Ca2TiSnO6 (space group P4mm, #99) / rVV10 / calculated minimum direct energy gap: 2.595 eV
Li2PbNP (space group P4/mmm) / PBE / near-Fermi-level density of states (DOS, window half-width ≈ 0.2 eV): 0.522 states/eV per atom
MoTe2, free-standing 2D crystal / MS2 / electron affinity (EA): 3.78 eV
ScTaO4 (space group P-4m2, #115) / PW91 / ΔE_f: -3.14 eV/atom